DFT results

crystal & symmetry & system & theory & remark & result \\
\hline
Rh at the Σ5 (310)[001] symmetric tilt grain boundary in fcc Cu & - & one solute atom per 0.81 nm² & DFT (r2SCAN) & only its sign was checked against measurements & Rice-Wang change in the work of separation per solute atom (negative if embrittling) (solute left where the cleavage finds it) 0.71 eV; change in the work of separation per area (solute left where the cleavage finds it) 0.14 J/m² \\
gas-phase oxidative addition of Si$_{2}$H$_{6}$ to Mo(C$_{6}$H$_{6}$)(CO)$_{2}$ to form Mo(C$_{6}$H$_{6}$)(SiH$_{3}$)$_{2}$(CO)$_{2}$ & - & - & PW6B95-D3(BJ)//ωB97X-D3(BJ) & the same calculation in ωB97M-V missed its lab check on transition metals' reaction enthalpies; the path may end in a higher isomer of the product & reaction enthalpy at 298 K -171.5 kJ/mol \\
bare (101) surface of anatase TiO$_{2}$ & - & ordered monolayer of C6H6O (R-OH → RO* + H*, R = phenyl, H* on a surface anion), 2.58 molecules/nm², 1 per cell & optB88-vdW on rev-vdW-DF2 geometries & this kind of calculation missed its lab check; such changes were mostly too negative & change in work function on coating (the step in the vacuum level, with no band bending) -0.99 eV \\
pristine GaAs(110) & - & surface As atom (bonded to Ga, and to F and Cl of the adsorbate; 2.0 Å above the adsorbate-free surface's top heavy atom) beside reacted ClF3 (split into Cl (on As), F (on As) and 2 × F (on Ga)), surface concentration Γ = 0.74 nm⁻² & r²SCAN on r²SCAN+rVV10 geometries & other products may be lower & Bader charge of As (ground state) 1.01 e; Bader charge of As (with the core hole, counting its charge) 0.96 e \\
3C-SiC & F-43m & interstitial Si, 3C polytype, charge 0, C2v symmetry, atom: the defect's Si, with 3 C and 4 Si as neighbours & DFT (r2SCAN) & - & single-atom (Einstein) wavenumber (stiffest axis, with all other atoms held) 641 cm-1; single-atom (Einstein) wavenumber (middle axis, with all other atoms held) 463 cm-1; single-atom (Einstein) wavenumber (softest axis, with all other atoms held) 348 cm-1 \\
the aqueous cleavage of the Zn-Te bond of Zn(OH)(H2O)2-TeH (a cluster model of ZnTe) by water & - & 3 further explicit waters, in pure water, hydrolysis & ωB97M-V/C-PCM//B3LYP-D4 & this method missed its lab check; includes the metal's uptake of water; the metal may hold too few waters & Gibbs energy of the reactant complex relative to the separated reactants (25 °C) -18.4 kJ/mol; Gibbs energy of the product complex relative to the separated reactants (25 °C) 29.1 kJ/mol \\
clean Si(001)-(2×1) & - & reaction SnH4(g) → SnH3* + H* (dissociative adsorption) at the two atoms of one dimer (bare Si and bare Si), surface supercell of 2.36 nm² & transition-state theory on rev-vdW-DF2//r²SCAN+rVV10 & r2SCAN+rVV10 missed its lab check on barriers; a barrierless path may exist & log10 of the rate constant of crossing the barrier in s⁻¹ (from the adsorbed state, 400 °C) 11.2; log10 of the rate constant of crossing the barrier in s⁻¹ (from the adsorbed state, 600 °C) 11.3; log10 of the rate constant of crossing the barrier in s⁻¹ (from the adsorbed state, 800 °C) 11.5; log10 of the rate constant of crossing the barrier in s⁻¹ (from the adsorbed state, 1000 °C) 11.5 \\
the reaction Rh(CH2CHCH2)(CO)* → Rh(CO)* + CH2CHCH2* on Al/Rh-terminated RhAl(110) precovered with 4.9 AlCl per nm² & - & 1.01 nm² cell & optB88-vdW//rev-vdW-DF2 & the same calculation in rev-vdW-DF2 missed its lab check on clean surfaces' barriers; an adsorbed state may be short-lived & activation barrier from the adsorbed reactant 0.49 eV \\